Computed values

r²SCAN run on hexagonal Ba3As2P [P-62m] finished: lattice thermal conductivity in its best direction at 300 K by the Boltzmann equation in r2SCAN = 2.42 W/(m K)
r²SCAN run on PtSnO4 [I41md] finished: lattice thermal conductivity in its best direction at 300 K by the Boltzmann equation in r2SCAN = 24.90 W/(m K)
r²SCAN run on trigonal Cd3Te2S [P3m1] finished: lattice thermal conductivity in its best direction at 300 K by the Boltzmann equation in r2SCAN = 3.77 W/(m K)
r²SCAN run on Mg2SnGeN4 [Pmn21] finished: lattice thermal conductivity in its best direction at 300 K by the Boltzmann equation in r2SCAN = 58.89 W/(m K)
r²SCAN run on half-Heusler ZrCoSb [F-43m] finished: lattice thermal conductivity in its best direction at 300 K by the Boltzmann equation in r2SCAN = 25.85 W/(m K)
r²SCAN run on GaGeO3 [P-31m] finished: lattice thermal conductivity in its best direction at 300 K by the Boltzmann equation in r2SCAN = 29.96 W/(m K)
r²SCAN run on monoclinic Al2Se3 [Cc] finished: lattice thermal conductivity in its best direction at 300 K by the Boltzmann equation in r2SCAN = 6.98 W/(m K)
r2SCAN+rVV10 run on YVO4 [I41/amd] finished: lattice thermal conductivity in its best direction at 300 K by the Boltzmann equation in r2SCAN = 10.78 W/(m K)
r²SCAN run on cubic ordered Cd0.75Zn0.25Se [P-43m] finished: lattice thermal conductivity in its best direction at 300 K by the Boltzmann equation in r2SCAN = 5.75 W/(m K)
r2SCAN+rVV10 run on orthorhombic SrBiO2I [Cmcm] finished: lattice thermal conductivity in its best direction at 300 K by the Boltzmann equation in r2SCAN = 6.10 W/(m K)
r2SCAN+rVV10 run on tetragonal ordered CdTe0.5Se0.25S0.25 [I-4], temperature: 300 finished: lattice thermal conductivity in its best direction at 300 K by the Boltzmann equation in r2SCAN = 3.70 W/(m K), mean lattice thermal conductivity with one isotope of each element at 300 K by the Boltzmann equation in r2SCAN = 3.71 W/(m K), share of the heat-carrying phonons' scattering that is by four-phonon collisions at 300 K by the Boltzmann equation in r2SCAN = 27.5 %, free path beyond which half of the heat is carried at 300 K by the Boltzmann equation in r2SCAN = 166.9 nm, lattice thermal conductivity along a at 300 K by the Boltzmann equation in r2SCAN = 3.68 W/(m K), lattice thermal conductivity along b at 300 K by the Boltzmann equation in r2SCAN = 3.68 W/(m K)
r²SCAN run on beta-BiNbO4 finished: lattice thermal conductivity in its best direction at 300 K by the Boltzmann equation in r2SCAN = 2.07 W/(m K)
r2SCAN+rVV10 run on chalcopyrite MgGeAs2 finished: lattice thermal conductivity in its best direction at 300 K by the Boltzmann equation in r2SCAN = 15.96 W/(m K)
r²SCAN run on triclinic Ca2V2O7 [P-1] finished: lattice thermal conductivity in its best direction at 300 K by the Boltzmann equation in r2SCAN = 1.66 W/(m K)
r2SCAN+rVV10 run on Tm2MgSe4 spinel finished: lattice thermal conductivity in its best direction at 300 K by the Boltzmann equation in r2SCAN = 5.44 W/(m K)
r2SCAN+rVV10 run on tetragonal Cu2BeSiTe4 [I-4], temperature: 300 finished: lattice thermal conductivity in its best direction at 300 K by the Boltzmann equation in r2SCAN = 12.67 W/(m K), mean lattice thermal conductivity with one isotope of each element at 300 K by the Boltzmann equation in r2SCAN = 13.05 W/(m K), share of the heat-carrying phonons' scattering that is by four-phonon collisions at 300 K by the Boltzmann equation in r2SCAN = 13.1 %, free path beyond which half of the heat is carried at 300 K by the Boltzmann equation in r2SCAN = 174.9 nm, lattice thermal conductivity along a at 300 K by the Boltzmann equation in r2SCAN = 12.67 W/(m K), lattice thermal conductivity along b at 300 K by the Boltzmann equation in r2SCAN = 12.67 W/(m K)
r2SCAN+rVV10 run on rhombohedral ordered Ga0.5Al0.5Sb [R3m] finished: lattice thermal conductivity in its best direction at 300 K by the Boltzmann equation in r2SCAN = 41.18 W/(m K), rise in the lattice thermal conductivity in r2SCAN with dispersion forces at 300 K with one isotope of each element = 2.18 %
r²SCAN run on forsterite (Mg2SiO4) [Pnma] finished: lattice thermal conductivity in its best direction at 300 K by the Boltzmann equation in r2SCAN = 14.00 W/(m K)
r²SCAN run on triclinic ordered CuIn0.5Ga0.5Se0.5S1.5 [P1] finished: lattice thermal conductivity in its best direction at 300 K by the Boltzmann equation in r2SCAN = 7.30 W/(m K)
r2SCAN+rVV10 run on ZnSc2Se4 spinel finished: lattice thermal conductivity in its best direction at 300 K by the Boltzmann equation in r2SCAN = 6.84 W/(m K)
r²SCAN run on trigonal SrMg2As2 [P-3m1] finished: lattice thermal conductivity in its best direction at 300 K by the Boltzmann equation in r2SCAN = 8.30 W/(m K)
r2SCAN+rVV10 run on orthorhombic BiScS3 [Pnma], temperature: 300 finished: lattice thermal conductivity in its best direction at 300 K by the Boltzmann equation in r2SCAN = 5.57 W/(m K), mean lattice thermal conductivity with one isotope of each element at 300 K by the Boltzmann equation in r2SCAN = 2.86 W/(m K), share of the heat-carrying phonons' scattering that is by four-phonon collisions at 300 K by the Boltzmann equation in r2SCAN = 9.9 %, free path beyond which half of the heat is carried at 300 K by the Boltzmann equation in r2SCAN = 19.7 nm, lattice thermal conductivity along a at 300 K by the Boltzmann equation in r2SCAN = 1.67 W/(m K), lattice thermal conductivity along b at 300 K by the Boltzmann equation in r2SCAN = 5.57 W/(m K)
r²SCAN run on cubic PtSnSe [P213] finished: lattice thermal conductivity in its best direction at 300 K by the Boltzmann equation in r2SCAN = 10.08 W/(m K)
r²SCAN run on tetragonal ordered MgGe0.5Si0.5As2 [I-4] finished: lattice thermal conductivity in its best direction at 300 K by the Boltzmann equation in r2SCAN = 17.92 W/(m K)